First-principles data

rev-vdW-DF2//r²SCAN+rVV10 predicts that the reaction Mo(MeCp)(CO)2(NO) → O* + C8H7MoNO2* (Mo(MeCp)(CO)2(NO) = dicarbonyl(methylcyclopentadienyl)(nitrosyl)molybdenum) on pristine Cu(111) (0.88 nm² cell) (remark: r2SCAN+rVV10 missed its lab check on barriers) has a transition-state energy relative to the adsorbed state of 0.85 eV and an energy of the transition state with respect to the separated reactants of 0.11 eV. rev-vdW-DF2//r²SCAN+rVV10 predicts that the reaction InMe3 → InC2H6* + CH3* (InMe3 = trimethylindium) on a-Al2O3 (7.2 OH/nm²) (1.11 nm² cell) (remark: r2SCAN+rVV10 missed its lab check on barriers; includes a surface proton's move; one patch of a glass that a learned potential made; the slab has a lower form) has a transition-state energy relative to the adsorbed state of 0.33 eV. ωB97M-V//r²SCAN+rVV10 gives the reaction O-H* + MoO2Cl2 → O-MoO2Cl* + HCl on amorphous MoO3 with 4.1 OH per nm² (a model of molybdenum's native oxide) (1.46 nm² cell) (remark: r2SCAN+rVV10 missed its lab check on barriers; from a constrained structure, not a true saddle; one patch of a glass that a learned potential made) a transition-state energy relative to the adsorbed state of 1.01 eV and an energy of the transition state with respect to the separated reactants of 0.32 eV. RPBE//r²SCAN+rVV10 gives the reaction N-AlMe2* + NH3 + NH3 → N-AlMe(NH2)* + CH4 + NH3 (co-reactant's ligand exchange; following N-H* + AlMe3 → N-AlMe2* + CH4; the grafted Al is bonded to one N and one NH2 of the surface) on AlN(10-10) with full NH2 coverage of the surface Al sites and full H coverage of the surface N sites (one per site) (0.93 nm² cell) (remark: r2SCAN+rVV10 missed its lab check on barriers; a higher saddle may lie on the way) a forward reaction barrier from the adsorbed state of 1.49 eV, an E_TS − E(separated reactants) of 1.49 eV and a reverse barrier from the adsorbed products of 2.44 eV. r²SCAN+rVV10 predicts that the reaction O-GaMe2* → O-Ga(CH2)* + CH4 (hydrogen transfer between ligands; following O-H* + GaMe3 → O-GaMe2* + CH4; the grafted Ga is bonded to one O and one OH of the surface) on hydroxylated β-Ga2O3 substrate, (010) face, OH site density 5.8 nm^-2 (terminal) and 5.8 nm^-2 (bridging) (1.37 nm² cell) (remark: not checked against measurements; a lower path may exist; other bonds change too) has a ΔE‡ of 2.74 eV and a reverse barrier from the adsorbed products of 2.62 eV. RPBE//r²SCAN+rVV10 gives the etch step (*Si)3SiCl + MeOH(g) → (*Si)3Si(OCH3) + HCl(g) (MeOH replacing Cl) on (111)-oriented silicon in which every top surface atom carries one Cl atom (1.15 nm² cell) (remark: r2SCAN+rVV10 missed its lab check on barriers) a ΔE‡ relative to the adsorbed reactants of 2.51 eV, an energy of the transition state with respect to the infinitely separated reactants of 2.60 eV, a reverse barrier from the adsorbed products of 2.33 eV and a maximum energy increase from any state to any later state along the reaction path, counting desorption of 2.60 eV. rev-vdW-DF2//r²SCAN+rVV10 predicts that the reaction AsH3(g) + H* → AsH2* + H2(g) (exchange with a surface group; the two bonds swap partners) at a surface Ge atom next to Si on H-covered Si(001)-2×1 (2.36 nm² cell) (remark: not checked against measurements) has a forward reaction barrier from the adsorbed state of 1.66 eV, an E_TS − E(separated reactants) of 1.48 eV, a reverse barrier from the adsorbed products of 2.06 eV and an energetic span δE, max(E_j − E_i) with state j after state i, desorption included of 1.66 eV. r²SCAN+rVV10 gives the reaction O-H* + O-Mg(C5H5)* → (O)2Mg* + CpH (later ligand exchange; following O-H* + MgCp2 → O-Mg(C5H5)* + CpH; the grafted Mg is bonded to one O and one OH of the surface) on amorphous SiO2 with 4.1 OH per nm² (1.45 nm² cell) (remark: this method missed its lab check on barriers; one patch of a glass that a learned potential made) a ΔE‡ of 0.59 eV, a reverse barrier from the adsorbed products of 0.40 eV and an energetic span δE, max(E_j − E_i) with state j after state i, desorption included of 1.54 eV. RPBE//r²SCAN+rVV10 predicts that the reaction HfI4 → HfI3* + I* on pristine W(110) (1.13 nm² cell) (remark: r2SCAN+rVV10 missed its lab check on barriers) has a transition-state energy relative to the adsorbed state of 0.17 eV and an energy of the transition state with respect to the separated reactants of -2.49 eV. rev-vdW-DF2//r²SCAN+rVV10 gives the reaction O-H* + HfCp2Cl2 → O-Hf(C5H5)Cl2* + CpH (HfCp2Cl2 = dichlorobis(cyclopentadienyl)hafnium) on a-Ta2O5 (4.7 OH/nm²) (1.27 nm² cell) (remark: r2SCAN+rVV10 missed its lab check on barriers; one patch of a glass that a learned potential made; the slab has a lower form) a transition-state energy relative to the adsorbed state of 1.01 eV and an energy of the transition state with respect to the separated reactants of -0.26 eV. HSE06-D3(BJ)//r²SCAN+rVV10 predicts that the reaction N-H* + Hf(NEtMe)4 → N-Hf(NEtMe)3* + HNEtMe (Hf(NEtMe)4 = tetrakis(ethylmethylamido)hafnium) at a full inhibitor layer of acetic acid (bound by AcOH + NH2* → C2H3O2* + NH3; 4.3 per nm²), less one molecule per cell, on a-Si3N4 with 4.3 NH2/nm² and 4.3 NH/nm² (1.16 nm² cell) (remark: not checked against measurements; crowded by its periodic images; its edge-sharing tetrahedra may be unusually reactive; one patch of a glass that a learned potential made; the slab has a lower form) has a transition-state energy relative to the adsorbed state of 1.39 eV. ωB97M-V//r²SCAN+rVV10 predicts that the reaction Be (adatom) + Ga (top layer) → Be (top layer) + Ga (adatom) (an adatom's exchange into the top layer) on clean GaN(11-20) (1.14 nm² cell) (remark: not checked against measurements) has a ΔE‡ of 0.77 eV and a barrier for the reverse reaction of 2.70 eV. rev-vdW-DF2//r²SCAN+rVV10 gives the reaction SiH2Cl* + H* → SiH2* + HCl(g) (elimination from an adsorbed fragment; the group's Cl leaves with the other site's H) at an atom of a step's edge and the lower terrace's nearest (C-SiH2Cl and Si-H) on 4H-SiC(0001) with bilayer-height steps and H termination away from the reaction site (2.62 nm² cell) (remark: not checked against measurements; the reference surface relaxed to a lower form) a ΔE‡ of 2.26 eV and a reverse barrier from the adsorbed products of 1.00 eV. rev-vdW-DF2//r²SCAN+rVV10 predicts that the reaction GaCl3 → GaCl2* + Cl* on clean (100) surface of TiN (1.16 nm² cell) (remark: r2SCAN+rVV10 missed its lab check on barriers; a higher saddle may lie on the way; other bonds change too; the adsorbed molecule has a nearly broken bond; the saddle may be that of another motion) has a transition-state energy relative to the adsorbed state of 0.45 eV. HSE06-D3(BJ)//r²SCAN+rVV10 gives the reaction O-H* + Ru(EtCp)2 → O-Ru(EtCp)* + EtCpH (Ru(EtCp)2 = bis(ethylcyclopentadienyl)ruthenium) on m-ZrO2(-111) hydroxylated with 4.5 bridging OH nm⁻² (1.33 nm² cell) (remark: r2SCAN+rVV10 missed its lab check on barriers) a transition-state energy relative to the adsorbed state of 2.10 eV and an energy of the transition state with respect to the separated reactants of 0.78 eV. rev-vdW-DF2//r²SCAN+rVV10 predicts that the reaction O-H* + (O)2Hf(NEtMe)2* → (O)3Hf(NEtMe)* + HNEtMe (later ligand exchange; following O-H* + Hf(NEtMe)4 → O-Hf(NEtMe)3* + HNEtMe and then O-H* + O-Hf(NEtMe)3* → (O)2Hf(NEtMe)2* + HNEtMe; the grafted Hf is bonded to three O of the surface) on hydroxylated monoclinic HfO2(-111) surface with terminal and bridging OH densities of 2.3 and 2.3 nm⁻², respectively (1.31 nm² cell) (remark: r2SCAN+rVV10 missed its lab check on barriers; a lower path may exist) has a ΔE‡ of 1.09 eV, a reverse barrier from the adsorbed products of 0.46 eV and an energetic span δE, max(E_j − E_i) with state j after state i, desorption included of 2.25 eV. r²SCAN+rVV10 gives the etch step CHF3(g) → CHF2 (on 1 Pd) + F (on 3 Pd) (CHF3 breaking its C-F bond) on pristine Pd(111) surface (1.05 nm² cell) (remark: not checked against measurements; r2SCAN+rVV10's magnetism here may be an artefact) an intrinsic barrier from the adsorbed state of 1.91 eV, an E_TS − E_separated reactants of 1.60 eV, a reverse activation barrier, E_a,rev of 1.38 eV and an effective barrier, defined as the largest rise from any state to a later state of 1.91 eV. rev-vdW-DF2//r²SCAN+rVV10 gives the reaction SnH4(g) → SnH3* + H* (dissociative adsorption) at two bonded surface atoms (bare Ge and bare Ge) on otherwise H-covered Ge(110) (1.36 nm² cell) (remark: r2SCAN+rVV10 missed its lab check on barriers) a forward reaction barrier from the adsorbed state of 0.44 eV, an E_TS − E(separated reactants) of 0.07 eV, a barrier for the reverse reaction of 1.64 eV and an energetic span of the reaction path (largest rise from any state to a later one) of 0.44 eV. rev-vdW-DF2 on r²SCAN+rVV10 geometries predicts that the reaction Si-O + HF → Si-F + H-O of one molecule with one Si-O bond in vitreous MgSiO3 (at the bond with the lowest transition state found) (remark: barely checked against measurements; a learned potential made the glass; probably about 0.2 eV too low, to judge by coupled cluster on molecules; the search is unsure in glasses with a metal; the molecule may have easier ways to react; the attacked bond doesn't fully break; includes the molecule's move from another atom, where it may react more easily) has a barrier to reaction from the molecule's energetically most favourable state beside the bond of 0.78 eV. r²SCAN+rVV10 predicts that the reaction HfCp2Me2 → Hf(C5H5)Me2* + C5H5* (HfCp2Me2 = bis(cyclopentadienyl)dimethylhafnium) on bare C54-phase TiSi2(001) (1.57 nm² cell) (remark: this method missed its lab check on barriers; a lower, reacted state exists; other bonds change too; the saddle may be that of another motion; the slab has a lower form) has a transition-state energy relative to the adsorbed state of 0.33 eV. rev-vdW-DF2//r²SCAN+rVV10 gives the reaction C5H13O3Si* + H2 → C5H14O3Si + H* at a full inhibitor layer of trimethoxy(propyl)silane (bound by Si(nPr)(OMe)3 + H* → SiC5H13O2* + CH4O; 2.0 per nm²) on a-TiO2 (4.1 OH/nm²) (1.46 nm² cell) (remark: r2SCAN+rVV10 missed its lab check on layers' densities and losses; one patch of a glass that a learned potential made) a transition-state energy relative to the adsorbed state of 1.85 eV, an energy of the transition state with respect to the separated reactants of 1.78 eV, an energy change of reaction from isolated reactants to adsorbed products of 1.58 eV, a reaction energy to the fully separated products, referenced to the separated reactants of 2.53 eV and a desorption energy of the gaseous by-product of 0.95 eV. RPBE//r²SCAN+rVV10 gives the reaction Hf(NEtMe)4 → C12H31HfN4* + H* (by C-H scission; Hf(NEtMe)4 = tetrakis(ethylmethylamido)hafnium) on pristine Pt(111) (1.07 nm² cell) (remark: r2SCAN+rVV10 missed its lab check on barriers; crowded by its periodic images; its electronic state is in doubt) a transition-state energy relative to the adsorbed state of 0.79 eV and an energy of the transition state with respect to the separated reactants of 1.16 eV. r²SCAN+rVV10 predicts that the etch step *IrO + *O → IrO2(g) (the Ir is an adatom, and takes O from the terrace) on Ir(111) with 3.9 O per nm² on its terrace (1.02 nm² cell) (remark: not checked against measurements; a higher saddle may lie on the way) has a kinetic barrier of 0.85 eV and a reverse barrier from the adsorbed products of 0.51 eV.